Y4Fe3C3 (P-43n, no. 218) | r²SCAN | largest atomic moment 1.85 μB | magnetisation 0.00 T | size of the spin polarisation at Fermi level 0.0 %